DFT results

ScAcTeO6 (space group P312), -2% [0001] uniaxial strain / HSE06 / lattice constant a 5.388 Å / lattice constant c 5.198 Å / density 6.298 g/cm³ / mean distance to the nearest neighbour 2.008 Å / shortest distance from Ac to its first shell of neighbours 2.529 Å / longest distance from Ac to its first shell of neighbours 2.529 Å
In2ScLaO6 (space group R-3), +1.6% [11-20] uniaxial strain / r²SCAN / lattice constant a 5.529 Å / lattice constant c 17.09 Å / density 5.551 g/cm³ / mean distance to the nearest neighbour 2.153 Å / shortest distance from In to its first shell of neighbours 2.114 Å / longest distance from In to its first shell of neighbours 2.327 Å
AlPdSrBa (space group R3m) / r²SCAN / lattice constant a 4.436 Å / lattice constant c 26.00 Å / density 4.028 g/cm³ / mean distance to the nearest neighbour 2.978 Å
MgGe2 (space group R-3m) / r²SCAN / lattice constant a 3.926 Å / lattice constant c 14.00 Å / density 4.520 g/cm³ / mean distance to the nearest neighbour 2.652 Å / mean distance from Mg to its 8 nearest neighbours 2.878 Å